Simulation summary

SOGGA predicts that Al4Sb3As (space group R-3m) (remark: without LO-TO splitting) has a maximum zone-center phonon frequency (no LO-TO splitting) of 284 cm-1.